{"compound": "SrRh2GaSi", "space_group": "P4/nmm", "method": "DFT (r2SCAN)", "bulk modulus [GPa]": 124}
{"compound": "Nd2Zn5Sn", "space_group": "Cmcm", "method": "DFT (r2SCAN)", "bulk modulus [GPa]": 77}
{"compound": "CuAuIn", "space_group": "Imma", "method": "DFT (r2SCAN)", "bulk modulus [GPa]": 106}
{"compound": "Hf4FeRh3", "space_group": "P4/mmm", "method": "DFT (r2SCAN)", "bulk modulus [GPa]": 173}
{"compound": "Ni9Zn2Ga", "space_group": "P4/mmm", "method": "DFT (r2SCAN)", "bulk modulus [GPa]": 196}
{"compound": "orthorhombic CuHPO3·2H2O", "space_group": "P2_12_12_1, orthorhombic", "method": "DFT (r2SCAN)", "bulk modulus [GPa]": 52}
{"compound": "Fe3NiIr2", "space_group": "Cmmm", "method": "DFT (r2SCAN)", "bulk modulus [GPa]": 227}
{"compound": "ThP2S6", "space_group": "P42/m", "method": "r²SCAN+rVV10", "bulk modulus [GPa]": 24}